DFT results

Interstitial H neighboring substitutional F on the O site (H_i–F_O) in monoclinic HfO2 in P21/c, No. 14 (charge -2, on the O site with 4 Hf at 2.14 to 2.25 Å, atom: F with 3 Hf at 2.09 to 2.33 Å and 6 O at 2.39 to 2.69 Å, part of the defect) was studied in PBEsol ΔSCF on r²SCAN geometries (remark: such values missed their lab check, which had only other elements; less sure, as charge may have moved towards the hole), where its core-level F 1s binding-energy shift (relative to F on O's site at charge +1) equals -1.92 eV.

Within r²SCAN ΔSCF on r²SCAN+rVV10 geometries, an F atom (bonded to C; one of 4 alike) of intact adsorbed hexafluoroacetylacetone (enol) on bare α-Al2O3(0001) (coverage 0.73 per nm²) (remark: not checked against measurements; at best metastable, as a reacted form is lower; a bond of the surface opens) is found to have a core-level F 1s binding-energy shift (relative to F bonded to C in gaseous Hhfac, 1.34 Å from its heavy neighbour) of -0.48 eV, an initial-state part of the F 1s shift (relative to F bonded to C in gaseous Hhfac, 1.34 Å from its heavy neighbour) of 0.34 eV and a final-state (screening) part of the F 1s shift (relative to F bonded to C in gaseous Hhfac, 1.34 Å from its heavy neighbour) of -0.82 eV.

An F atom (in C4F6; bonded to C; F-C 1.38 Å; one of 3 alike) of reacted hexafluorobutadiene (turned into C5H3F6 (with CH3 from the slab, on Si)) on TMS-functionalized α-cristobalite SiO2(101) with 2.4 O-TMS and 2.4 OH per nm² (coverage 0.61 per nm²) was studied in HSE06 ΔSCF on r²SCAN+rVV10 geometries (remark: not checked against measurements; one of several forms of this termination; other products may be lower), where its core-level F 1s binding-energy shift (relative to F bonded to C in gaseous C4F6, 1.31 Å from its heavy neighbour) equals -3.15 eV.

An F atom (bonded to Si of the surface; one of 2 alike) of reacted F2 (split into 2 × F (on Si)) on (2×1)-reconstructed Si(100) surface with each dimer atom capped by one F (coverage 0.85 per nm²) was studied in r²SCAN ΔSCF on r²SCAN+rVV10 geometries (remark: not checked against measurements; other products may be lower), where its core-level F 1s binding-energy shift (relative to F bonded to F in gaseous F2) equals -4.64 eV, its initial-state part of the F 1s shift (relative to F bonded to F in gaseous F2) equals -1.72 eV and its final-state (screening) part of the F 1s shift (relative to F bonded to F in gaseous F2) equals -2.92 eV.

Within PBEsol ΔSCF on r²SCAN+rVV10 geometries, an F atom (in C5HF6O2; bonded to C; one of 6 alike) of reacted hexafluoroacetylacetone (enol) (split into C5HF6O2 (on Mo) and H (on O)) on Mo(110)-(2×1) with 0.5 ML of O in threefold hollow sites (coverage 0.89 per nm²) (remark: not checked against measurements; other products may be lower) is found to have a core-level F 1s binding-energy shift (relative to F bonded to C in gaseous Hhfac, 1.32 Å from its heavy neighbour, after adding the adsorbate-free surface's work function) of -2.28 eV.

Within PBEsol ΔSCF on r²SCAN+rVV10 geometries, an F atom (bonded to C; one of 6 alike) of intact adsorbed hexafluoroacetylacetone (enol) on Ru(0001) with a quarter monolayer of atomic oxygen adsorbed at hcp hollows in a (2×2) arrangement (coverage 0.99 per nm²) (remark: not checked against measurements) is found to have a core-level F 1s binding-energy shift (relative to F bonded to C in gaseous Hhfac, 1.34 Å from its heavy neighbour, after adding the adsorbate-free surface's work function) of -1.85 eV.

An F atom (bonded to 2 W of the surface) of the adsorbed product of the step WF6 → WF5* + F* on clean W(110) surface (coverage 0.88 per nm²) was studied in RPBE ΔSCF on r²SCAN+rVV10 geometries (remark: not checked against measurements; the product may have lower forms), where its core-level F 1s binding-energy shift (relative to F bonded to W in gaseous WF6, after adding the adsorbate-free surface's work function) equals -4.11 eV.

Within PBEsol ΔSCF on r²SCAN+rVV10 geometries, an F atom (bonded to Si of the surface) of reacted SiF4 (split into F3Si (on Co) and F (on Si)) on adsorbate-free CoSi2(111) cut to expose an intact Si-Co-Si sandwich layer (coverage 0.91 per nm²) (remark: not checked against measurements; other products may be lower) is found to have a core-level F 1s binding-energy shift (relative to F bonded to Si in gaseous SiF4, after adding the adsorbate-free surface's work function) of -4.85 eV.

An F atom (bonded to Ti of the surface; one of 4 alike) of reacted SF6 (split into F2S (with no bond to the surface) and 4 × F (on Ti)) on clean TiN(100) surface (coverage 0.86 per nm²) was studied in RPBE ΔSCF on r²SCAN+rVV10 geometries (remark: not checked against measurements; other products may be lower), where its core-level F 1s binding-energy shift (relative to F bonded to S in gaseous SF6, after adding the adsorbate-free surface's work function) equals -8.30 eV.

An F atom (in ClF2; bonded to Cl, and to In of the surface) of reacted ClF3 (split into ClF2 (on In and O) and F (on Zn)) on bare amorphous InGaZnO4 (coverage 0.86 per nm²) was studied in r²SCAN ΔSCF on r²SCAN+rVV10 geometries (remark: not checked against measurements; one small patch, and a learned potential made the glass; other products may be lower; less sure, as electrons probably drifted into a level that the hole pulls down), where its core-level F 1s binding-energy shift (relative to F bonded to Cl in gaseous ClF3, the mean over its unlike such atoms) equals -2.24 eV and its final-state (screening) part of the F 1s shift (relative to F bonded to Cl in gaseous ClF3, the mean over its unlike such atoms) equals -1.84 eV.

Within PBEsol ΔSCF on r²SCAN+rVV10 geometries, an F atom (bonded to Si of the surface) of reacted CF3 (split into CF2 (on Si) and F (on Si)) on clean (010)-oriented NiSi surface (Pnma convention, b shorter than a and c) (coverage 0.89 per nm²) (remark: not checked against measurements; the thin slab distorts; the surface is metastable, as it has a lower form; other products may be lower) is found to have a core-level F 1s binding-energy shift (relative to F bonded to H in gaseous HF, after adding the adsorbate-free surface's work function) of -4.64 eV.